Simulation summary

According to HISS, a Si vacancy near the interface of SiO2 on Si(001) under 1.5% biaxial compression (2.1 Å into the Si from interface 1, at a site bonded to 4 Si, Fermi level at the VBM of Si, against Si) (remark: one site in one model; not converged with the cell's size; not checked against measurements) has a defect formation energy E_f for q = +2 of 1.97 eV.
According to HSE06, F_O in low-density a-InGaZnO4 (5.24 g/cm³) (at an O site originally bonded to Ga at 1.87 Å, In at 2.11 Å, In at 2.15 Å, Fermi level at the conduction band minimum, against ½F2 and ½O2) (remark: a learned potential made the glass; not checked against measurements; one site in one model; in a larger cell the conduction band may take its electrons) has an E^f (q = -1) of 0.88 eV.
According to optB88-vdW//rev-vdW-DF2, Sc(cyclo[C(CH2)CHCHCHCH])(MeCp) adsorbed on Sc/Si-terminated ScSi(010) (axes c < a < b) (remark: the same calculation in rev-vdW-DF2 missed its lab check) has a ΔEf (vs. Sc(s), CH4(g), H2(g)) of 8.74 eV.
At the RPBE//rev-vdW-DF2 level, BCl2 on Mo(110) (remark: the same calculation in rev-vdW-DF2 missed its lab check; some starts fell apart, so it may be short-lived) shows a reaction energy to form it from the gases HCl, BH3 and H2 of -2.33 eV.
At the optB88-vdW//rev-vdW-DF2 level, cyclo[C(CHCH2)CH(O)CHCHCHCH] adsorbed on Ru(10-15) (remark: the same calculation in rev-vdW-DF2 missed its lab check) shows a reaction energy to form it from the gases CH4, H2O and H2 of 5.80 eV.
At the DD-PBE0 level, an interstitial O2 molecule in amorphous In-Ga-Zn oxide (In:Ga:Zn = 5:1:3) (at a site beside a void where it rests at charge 0 as a triplet O2 molecule, with O bonded to no metal, and O bonded to no metal, Fermi level at the conduction band minimum, against O2 gas) (remark: a learned potential made the glass; not checked against measurements, and a related check on crystals missed; without dispersion; one site in one model) shows an E^f (q = 0) of 0.82 eV and an E^f (q = -1) of 0.09 eV.
At the r2SCAN+rVV10//rev-vdW-DF2 level, Al(CH3CH(CH2)CH3)3F adsorbed on Al-terminated Al3Ta(110) (remark: the same calculation in rev-vdW-DF2 missed its lab check) shows a formation energy taking Al(s), CH4(g), HF(g) and H2(g) as the reference states of 5.13 eV.
At the DD-PBE0 level, a substitutional fluorine impurity (F_O) in amorphous Ga2O3 (at an O site originally bonded to Ga at 1.82 Å, Ga at 1.91 Å, Ga at 1.95 Å, Fermi level at the conduction band minimum, against ½F2 and ½O2) (remark: a learned potential made the glass; not checked against measurements; one site in one model; the ion has left its site, so it's more like an interstitial near a neutral vacancy) shows an E^f (q = -1) of 0.11 eV.
At the rev-vdW-DF2 level, Ti(NH2)Br2 adsorbed on N/Ti-terminated TiN(100) (remark: this method missed its lab check) shows a formation energy taking Ti(s), HBr(g), NH3(g) and H2(g) as the reference states of -5.36 eV.
According to RPBE//rev-vdW-DF2, Ir(CH2CHCH2)2(CH2CCH2) on Ir(211) (remark: the same calculation in rev-vdW-DF2 missed its lab check) has a ΔEf (vs. Ir(s), CH4(g), H2(g)) of 8.73 eV.
At the r2SCAN+rVV10//rev-vdW-DF2 level, Ta(NH)Cl2 on N-terminated ε-TaN(10-11) (remark: the same calculation in rev-vdW-DF2 missed its lab check; some starts fell apart, so it may be short-lived) shows a formation energy taking Ta(s), HCl(g), NH3(g) and H2(g) as the reference states of -6.05 eV.
At the HISS level, interstitial O2 in amorphous In-Zn-O (In:Zn = 2:1) (mean over sites beside voids, Fermi level at the conduction band minimum, against O2 gas) (remark: a learned potential made the glass; not checked against measurements, and a related check on crystals missed; without dispersion) shows an E^f (q = 0) of 1.28 eV, an E^f (q = -1) of 0.15 eV and an E^f (q = -2) of -0.55 eV.
At the r2SCAN+rVV10//rev-vdW-DF2 level, CH3CHCH adsorbed on Al/Ni-terminated NiAl(110) (remark: the same calculation in rev-vdW-DF2 missed its lab check) shows an energy of formation from CH4(g) and H2(g) of 2.98 eV.
According to HISS, interstitial F in amorphous Ga-Zn oxide (Ga:Zn = 1:5) (at a site where it rests at charge -1 as a fluoride ion, with F bonded to Zn at 1.98 Å, Zn at 2.05 Å, Fermi level at the conduction band minimum, against ½F2) (remark: a learned potential made the glass; not checked against measurements; one site in one model) has an E^f (q = -1) of -4.22 eV.
According to rev-vdW-DF2, AlH(CH3) adsorbed on Al-terminated θ-CuAl2(001) precovered with 2.2 hfac per nm² (1.83 nm² cell, hfac: hexafluoroacetylacetonate) (remark: this method missed its lab check on clean surfaces; the layer rearranges into a lower form than its reference; the search may have missed a lower arrangement of the layer) has a reaction energy for formation from Al(s) and CH4(g) of -0.20 eV.
At the HSE06 level, interstitial O near the interface of amorphous Al2O3 on amorphous InGaZn4O7 (2.5 Å into the amorphous InGaZn4O7 from interface 2, bonded to 3 In at charge 0, bonded to 3 In at charge -2, Fermi level at the VBM of amorphous InGaZn4O7, against O2 molecules) (remark: one site in one model; the defect moves or rebonds away from this site; not checked against measurements) shows a defect formation energy E_f for q = 0 of 0.83 eV.
According to rev-vdW-DF2, Al(N(CH3)2)2Cp adsorbed on Al-terminated γ-TiAl(110) (remark: this method missed its lab check) has a formation energy relative to gas-phase Al(N(CH3)2)2Cp of -2.64 eV and a formation energy taking Al(s), CH4(g), NH3(g) and H2(g) as the reference states of 6.59 eV.
At the RPBE//rev-vdW-DF2 level, EtCp adsorbed on Co(0001) (remark: the same calculation in rev-vdW-DF2 missed its lab check) shows an energy of formation from CH4(g) and H2(g) of 7.89 eV.
At the DD-PBE0 level, F on O's site in amorphous In-Ga-Zn oxide (In:Ga:Zn = 2:3:1) (at an O site originally bonded to Ga at 1.86 Å, Ga at 2.06 Å, In at 2.20 Å, In at 2.23 Å, Fermi level at the conduction band minimum, against ½F2 and ½O2) (remark: a learned potential made the glass; not checked against measurements; one site in one model) shows an E^f (q = +1) of 0.49 eV.
According to RPBE//rev-vdW-DF2, SiH2F on the silicon-terminated (021) surface of C49-phase TiSi2 (lattice parameters a < c < b) (remark: the same calculation in rev-vdW-DF2 missed its lab check) has a reaction energy to form it from the gases HF, SiH4 and H2 of -1.35 eV.
According to rev-vdW-DF2, CCHC on O-precovered Rh(111) (7.9 O/nm²) (1.01 nm² cell) (remark: this method missed its lab check on clean surfaces; the layer rearranges into a higher form than its reference, and a lower one may exist; the search may have missed a lower arrangement of the layer) has an energy of formation from CH4(g) and H2(g) of 5.61 eV and a change in adsorption energy relative to the clean surface (positive = weaker binding) of 1.75 eV.
According to optB88-vdW//rev-vdW-DF2, CH2C(O)CHCO on Ni(111) (remark: the same calculation in rev-vdW-DF2 missed its lab check) has a reaction energy to form it from the gases CH4, H2O and H2 of 4.75 eV.
At the HSE06 (relaxed in HSE06) level, F on O's site in amorphous In-Zn oxide (In:Zn = 1:5) (at an O site originally bonded to Zn at 1.93 Å, Zn at 1.99 Å, Zn at 2.04 Å, Zn at 2.07 Å, Fermi level at the conduction band minimum, against ½F2 and ½O2) (remark: a learned potential made the glass; not checked against measurements; one site in one model) shows an E^f (q = +1) of -1.29 eV.
At the RPBE//rev-vdW-DF2 level, CHNH2 adsorbed on Si-terminated ZrSi2(021) (axes c < a < b) (remark: the same calculation in rev-vdW-DF2 missed its lab check) shows a reaction energy to form it from the gases CH4, NH3 and H2 of 1.50 eV.